{"formula": "MnCuGa", "sg": "P63/mmc", "case": "(11-24) surface", "xc": "r²SCAN", "surface energy γ [J/m^2]": 1.39}